Calculated properties

HSE06 on r²SCAN geometries run on non-crystalline InGaZnO4, Zn atom (bonded to 5 O at 1.97 to 2.24 Å), quenched sample no. 6, free of defects (remark: such values missed their lab check; a learned potential made the glass) finished: ⁶⁷Zn quadrupolar coupling constant C_Q = 23.1 MHz